DFT results

SnBi4Te4 (C2/m) / DFT-PBEsol / formation energy per atom: -0.12 eV atom⁻¹
Ga5NiMn4 (P4/mmm), lattice fixed to that of Mn4NiAl5 / WC / N(E) within ~0.2 eV of E_F: 0.498 states/eV per atom / spin polarization around the Fermi energy: -22.60 % / maximum site-projected spin moment: 2.550 μB
Cs2InBiI6 (Fm-3m), +3% biaxial strain in the (111) plane, other dimensions held / DFT (LDA) / computed smallest direct gap: 0.148 eV
3R-niobium(IV) sulfide / DFT-r2SCAN (remark: doubtful: it includes the strain energy of another functional's geometry) / formation energy per atom: -1.21 eV atom⁻¹ [measured: NbS2 (phase not stated): formation enthalpy -1.23 eV/atom (298.15 K)]
CoRuMo (Amm2) / DFT-PBEsol / cell volume per atom: 12.8 Å³ per atom
Hg3PbTe4 (I-42m) / DFT-r2SCAN / reciprocal of the direction-averaged inverse hole effective mass: 0.724 m_0
Pd2AgCu3 (I4/mmm), I4/mmm order with 56% unlike pairs / DFT-r2SCAN / volumetric mass density: 10.44 g/cm³ / average distance from each atom to its closest neighbor: 2.587 angstrom / unit cell dimension a: 4.246 angstrom / c-axis lattice parameter: 18.04 angstrom
Co2FeSi (Fm-3m), +5.4% shear strain between [001] and [110] / DFT (LDA) (remark: doubtful: the average over energy may be far from the value at the Fermi level itself, and can even change the other way) / N(E) within ~0.2 eV of E_F: 1.336 states/eV per atom
MnGaAl (P42/mmc) / SevenNet-l3i5 (machine-learned potential) / frequency of the lowest Γ-point optical mode (negative values denote imaginary frequencies): 97.06 1/cm
Sn2As2Te5 (P-3m1), -0.5% (0001) biaxial strain / DFT (LDA) / computed energy gap: 0.21 eV
CrLiRb2I6 (P-3m1), -2.25% (0001) biaxial strain / DFT-r2SCAN / maximum site-projected spin moment: 2.907 μB
gadolinium orthoniobate (I41/a), +2.4% (001) biaxial strain / v2-sregTM / maximum site-projected spin moment: 6.794 μB